Ag₇Ga₃ [C2/m] / SevenNet-0 (machine-learned potential) / formation energy: -0.04 eV/atom
Hf₃Zr₃PtSb₂ [P6̄2m] / DFT (LDA) (remark: doubtful: it includes the strain energy of another functional's geometry) / formation energy: -0.75 eV/atom